First-principles data

Be-substituted AlSb (F-43m, 1.56% Be occupancy on the Al site, 2.7×10²⁰ cm⁻³), periodic array of neutral dopants, at the undoped r2SCAN+rVV10 lattice, no spin-orbit coupling by TASK on r2SCAN geometries (remark: not checked against measurements) -> calculated E_C − E_V of the undoped host 2.083 eV
As-substituted 2H-MoTe2 (P63/mmc, 1% of Te replaced, N_As = 2.6×10²⁰ cm⁻³), bulk layered crystal, periodic array of neutral dopants, at the undoped r2SCAN+rVV10 lattice, no spin-orbit coupling by LAK on r2SCAN+rVV10 geometries (remark: not checked against measurements) -> calculated E_C − E_V of the undoped host 0.942 eV
Ru-substituted 2H-MoS2 (P63/mmc, 4.17% of Mo replaced, N_Ru = 7.7×10²⁰ cm⁻³), bulk layered crystal, periodic array of neutral dopants, at the undoped r2SCAN+rVV10 lattice, site symmetry mm2, no spin-orbit coupling by HSE06 on r2SCAN+rVV10 geometries (remark: not checked against measurements) -> calculated E_C − E_V of the undoped host 1.489 eV
hexagonal AlN (P63mc) with O substituting for 2.78% of the N atoms (1.3×10²¹ cm⁻³), periodic array of neutral dopants, at the undoped r2SCAN lattice, no spin-orbit coupling by LAK on r2SCAN geometries (remark: not checked against measurements) -> calculated E_C − E_V of the undoped host 5.365 eV